First-principles data

OFR2 predicts that A15 Mo3Os (space group Pm-3n) has a net spin moment of 0.00 μ_B/atom.

r²SCAN predicts that Pd2SnGe (space group Pbcm) has a D_calc of 9.20 g/cm3, an E_compound − E_competing phases of 51 meV per atom, a cohesive energy of the solid of 4.24 eV atom⁻¹ and a density of states at the Fermi level of 0.41 per eV per atom.